Simulation summary

calcium fluoride, slab model of the (010) surface, t ≈ 8 Å, outermost F atoms replaced with H by PBE0@PBE => electron affinity (EA) 1.12 eV